Formula & Space group & Case & Functional & Remark & Result \\
\hline
amorphous indium-gallium oxide (2:1 In:Ga) & - & O atom (bonded to 1 In and 3 Ga at 1.95 to 2.27 Å), quenched structure 2, no defects & LAK on r2SCAN geometries & such values missed their lab check; a learned potential made the glass & nuclear quadrupole coupling constant C_Q of ¹⁷O -2.35 MHz \\
2H-MoS2 & P63/mmc & Ga on Mo's site & r2SCAN+rVV10 with HSE06 band edges & such peaks were too low in GaN; this method missed its lab check on levels & vertical emission energy for radiative electron capture by the 0 state 0.95 eV \\
tetragonal P42/nmc Hf$_{0.5}$Zr$_{0.5}$O$_{2}$ with Te substituting 6.25% of the cations & - & fully relaxed, single Hf$_{15}$Zr$_{15}$Te$_{2}$O$_{64}$ SQS & LDA & not checked against measurements & smallest pseudocubic lattice constant 5.036 Å; second-longest pseudocubic lattice parameter 5.039 Å; longest pseudocubic lattice parameter 5.125 Å \\
beta-Si$_{3}$N$_{4}$ & P6$_{3}$/m, no. 176 & vacancy on the N sublattice, charge 0, spin 1/2, on the N site with 3 Si at a mean 1.73 Å, about Cs symmetry, nucleus: Si with 3 N at 1.76 to 1.80 Å, 3.02 Å from the atom with the most spin & r2SCAN on HSE06 geometries & - & spin-up minus spin-down electron count in the atom's Voronoi cell 0.101 electrons \\
neutral He atom interacting with a neutral Y atom in vacuum & - & state: lowest found, energy reference: free atoms & scalar-relativistic PBE0 & not checked against measurements & interatomic potential energy U(r) at r = 0.7 Å 77.31 eV; interatomic potential energy U(r) at r = 0.8 Å 50.35 eV; interatomic potential energy U(r) at r = 0.9 Å 33.81 eV; interatomic potential energy U(r) at r = 1 Å 23.03 eV; interatomic potential energy U(r) at r = 1.1 Å 15.69 eV; interatomic potential energy U(r) at r = 1.2 Å 10.63 eV \\
reaction Ru(EtCp)* → Ru(cyclo[C(CHCH3)CHCHCHCH])* + H* on Al-terminated RuAl(100) & - & - & RPBE//rev-vdW-DF2 & this method puts whole depositions too far uphill & reaction energy E$_{rxn}$, non-interacting separate adsorbates 0.78 eV \\
interstitial hydrogen in amorphous InGaZnO$_{4}$ quenched at 270 K/ps & - & 168-atom model no. 7, E$_{F}$ = E$_{CBM}$, chemical potential from ½H$_{2}$ & HSE06 (relaxed in HSE06) & a learned potential made the glass; not checked against measurements & formation energy E^f[X^q] of the lowest-energy site, q = +1 -1.05 eV; formation energy E$_{f}$ at the most favorable site for charge -1, with the -1 state restricted to the hydride 0.63 eV \\
clean CoSi$_{2}$(111) with the surface stacking sequence Si/Co/Si & - & O atom (bonded to 2 Si of the surface) of reacted N2O (split into N2 (on Co) and O (on Si)), surface coverage 0.91 nm⁻² & r2SCAN+rVV10 & other products may be lower & shortest adsorbate–surface O–Si distance 1.71 Å; length of the longest bond from oxygen to surface silicon 1.74 Å; z coordinate relative to the highest non-hydrogen atom of the slab without adsorbate -0.6 Å \\
amorphous Ta$_{2}$O$_{5}$ with 4.7 OH/nm² & - & reaction Ru(tmm)(CO)3 → Ru(tmm)(CO)2* + CO (Ru(tmm)(CO)3 = tricarbonyl(trimethylenemethane)ruthenium), A = 1.27 nm², P = 10 Pa & transition-state theory on HSE06-D3(BJ)//r2SCAN+rVV10 & not checked against measurements; one patch of a glass that a learned potential made; the slab has a lower form & E$_{A}$ (Arrhenius) for volatile product desorption at 250 °C 0.21 eV; log10 k$_{des}$ (k$_{des}$ in s⁻¹) for the gaseous product at 250 °C 12.3 \\
the reaction CH3CH2CH* → CH3CH2C* + H* on Ni(111) & - & - & harmonic transition-state theory on rev-vdW-DF2 & this method missed its lab check on barriers; the saddle is mainly another motion than the bond's breaking & log10 of the forward rate constant in s⁻¹ at 200 °C 12.0; log10 of the forward rate constant in s⁻¹ at 300 °C 12.2; log10 of the forward rate constant in s⁻¹ at 400 °C 12.3; log10 of the reverse reaction rate per site in s⁻¹ at unit coverages and 300 °C 6.3 \\
Si(100)-(2×1), with one OH and one H on each dimer, and every OH on the same side of the row versus amorphous HfO2 with 6.7 OH per nm² & - & initial uptake of MoO2Cl2 after the inhibitor butanethiol (100 Pa; a layer with a one-molecule gap in each cell wherever it stays), at 10 Pa precursor & transition-state theory on rev-vdW-DF2//r2SCAN+rVV10 (no better than guessing on published processes) & this method missed its lab check on sticking probabilities; first steps on ideal surfaces, not a film's selectivity; one patch of a glass that a learned potential made; the limits are for a further step that takes 1 s or no time; this approach missed its lab check on selectivity & lower limit of log10 of the uptake rate on hydroxylated Si over that on HfO2 (250 °C) -3.7; upper limit of log10 of the uptake rate on hydroxylated Si over that on HfO2 (250 °C) -2.5 \\
gas-phase reaction Al(CH3CH(CH3)O)(CH3)2 + SiF(OH)(OSiH3)2 → Al(OSiF(OSiH3)2)(CH3)2 + CH3CH(CH3)OH & - & second reactant: a molecular model of a silanol beside a fluoride; surface modeled: silica & CCSD(T)//ωB97X-D3(BJ) & not checked against measurements; the pair has a much lower bound form, so the molecule may stay on the site instead; the new group bends back onto the metal, which a surface may not allow & H(products) − H(reactants) at 298 K -29.6 kJ/mol \\
layered hexagonal AlN doped with 25 cat% Y, held flat & - & fully relaxed, single Al$_{36}$Y$_{12}$N$_{48}$ SQS & PBEsol & the same calculation in HSE06 missed its lab check & theoretical E$_{gap}$ (counting any defect levels) 1.66 eV \\
cubic Ta & Im-3m, no. 229 & pulled along [111] under a steady isostatic pressure of 8 GPa, otherwise free to deform, stress and strain zeroed after pressurization & r2SCAN & - & ΔH at tensile strain ε = 1% 1.2 meV per atom; ΔH at tensile strain ε = 2.5% 7.3 meV per atom; ΔH at tensile strain ε = 5% 28.4 meV per atom; ΔH at tensile strain ε = 7.5% 59.6 meV per atom; ΔH at tensile strain ε = 8.8% 76.7 meV per atom; ΔH at tensile strain ε = 10% 93.7 meV per atom \\
aqueous reaction H3PO4 + Ti(OH)3(OSi(OH)3) → Si(OH)3(OP(O)(OH)2) + Ti(OH)4 & - & undissociated solutes at 1 mol L⁻¹ in pure water, no explicit solvent molecules & ωB97M-V/SMD//B3LYP-D4 & checked against only a few measurements & G(products) − G(reactants) at 25 °C 10.5 kJ/mol; ΔE$_{rxn}$ (electronic) 19.3 kJ/mol \\
hexagonal 2H-WS$_{2}$ (P63/mmc) with W sites 3.12% occupied by Ta (5.7×10²⁰ dopants/cm³) & - & layered bulk, neutral dopants in a periodic supercell, undoped r2SCAN+rVV10 lattice parameters, without SOC & TASK on r2SCAN+rVV10 geometries & not checked against measurements & Fermi level penetration into the valence band (rigid bands of the pure host, same hole density) 0.371 eV; rigid-band DOS at E$_{F}$ of the host at the same p-type carrier concentration 2.5e+21 per eV per cm³ \\
clean TiN(100) & - & bis(cyclopentadienyl)ruthenium adsorbed on a full inhibitor layer of ethanol (bound by EtOH → C2H5O* + ½ H2; 6.7 per nm²), 1.78 nm² supercell & rev-vdW-DF2//r2SCAN+rVV10 & not checked against measurements & molecular ΔE$_{ads}$ (negative for binding) -0.41 eV \\
reaction of the silicon oxynitride model cluster Si(OSiH$_{3}$)$_{2}$(OH)-NHSiH$_{3}$ with HF in water to break the Si–N bond & - & associative attack at 1 molar etchant, with 3 more water molecules included explicitly & r2SCAN-D4/SMD//B3LYP-D4 & this method missed its lab check; ωB97M-V's Si-N barriers are far below those from measured etch rates & ΔG‡ at 25 °C (maximum rise in G from the reactants or any prior minimum) 47.9 kJ/mol; common logarithm of the transition-state theory (TST) rate per bond per second in 1 molar etchant at 25 °C 4.4 \\
a proton bound to O at the 180° domain wall on (100) in polar orthorhombic (Pca21) Hf0.5Zr0.5O2 & - & with the tetragonal pattern kept and the polar layers in register, cations ordered in planes that alternate along c, charge +1, defect at (0.25, 0.75, 0.25) of the non-polar parent's cell, 3-fold O site, one defect per 51 Å² of wall, wall moving with oxygen staying in its cation tetrahedron & HSE06 on r2SCAN+rVV10 geometries & not checked against measurements; depends on the cell's width & DW migration barrier, defect-free, same wall area 0.297 eV \\
the reaction AlH(CH3)2* + TiCl4* → AlH(CH3)2Cl* + TiCl3* on Al-terminated γ-TiAl(110) & - & - & harmonic transition-state theory on r2SCAN+rVV10//rev-vdW-DF2 & the same calculation in rev-vdW-DF2 missed its lab check on barriers; a bond is so stretched that an adsorbate may be little more than its pieces; the energy of spin polarization is rev-vdW-DF2's; the slab's lower magnetic state isn't used & log10 of the reverse reaction rate per site in s⁻¹ at unit coverages and 300 °C 6.5 \\
reaction Rh(acac)(CO)2* → Rh(CO)2* + acac* on Rh(111) precovered with 10.2 Si per nm² & - & 1.57 nm² cell, acac: acetylacetonate & r2SCAN+rVV10//rev-vdW-DF2 & the same calculation in rev-vdW-DF2 missed its lab check on clean surfaces' barriers; the slab's lower magnetic state isn't used & reaction barrier measured from the adsorbed reactant 0.37 eV; E$_{TS}$ − E(gas-phase reactant) -3.32 eV \\
fcc copper (111) junction containing 3 silicon atoms per square nanometre at the interface & - & layers listed bottom-up, with close-packed rows aligned and the two leads in twin orientation & r2SCAN + Landauer transport & this method missed its lab check on sharp joins of pure metals; an idealized interface & AR 0.135 fΩ m²; average electron reflection coefficient 13.1 %; specific Landauer conductance (per unit area) 0.9698 ×10¹⁵ S/m² \\
amorphous SiO$_{2}$ with 4.1 OH/nm² & - & reaction [C4H9O3P]H* + Hf(NMe2)4 → [C4H9O3P]Hf(NMe2)3* + HNMe2 (Hf(NMe2)4 = tetrakis(dimethylamido)hafnium) at a full inhibitor layer of butylphosphonic acid (bound by BuPO3H2 + OH* → PC4H10O3* + H2O; 3.4 per nm²), 1.45 nm² supercell & rev-vdW-DF2//r2SCAN+rVV10 & not checked against measurements; one patch of a glass that a learned potential made; the slab has a lower form; the top may be a constrained point on the way into the layer & transition-state energy relative to the separated reactants -0.29 eV \\
HF$_{2}$⁻-mediated Si–N bond breaking in the Si(NH$_{2}$)$_{2}$F-NHSiH$_{3}$ cluster model of silicon nitride in water & - & no further explicit waters, etchant at 1 mol/L, associative path & ωB97M-V/C-PCM//B3LYP-D4 & this method missed its lab check; with so few waters the separated reactants lie too high, so the etchant seems too reactive & Gibbs energy change ΔG for forming the prereaction complex from the separated reactants at 25 °C 13.6 kJ/mol; ΔG of TS1 for Si-F bond formation at 25 °C with respect to the separate reactants 31.4 kJ/mol; relative Gibbs energy of intermediate 1 (adduct, 25 °C, separated reactants = 0) 6.7 kJ/mol; Gibbs free energy change from the isolated reactants to the second transition state (hydrogen transfer) at 25 °C 34.6 kJ/mol; Gibbs free energy of the second intermediate (adduct) relative to the separated reactants at 25 °C 17.8 kJ/mol; ΔG‡ for Si-N bond cleavage via TS3 measured from the separated reactants at 25 °C 31.0 kJ/mol \\